* AuHgS (space group C2/m, No. 12), (001) surface plane, 19.4 Å thick film: PBEsol (remark: doubtful: the k-mesh, or the interpolation on it, may be too coarse) E$_{vac}$ − E$_F$ 4.72 eV
* CrNi$_5$ (space group P4/mmm, No. 123), (110) surface plane, 5.2 Å thick film: PBEsol+SOC (remark: doubtful) E$_{vac}$ − E$_F$ 4.90 eV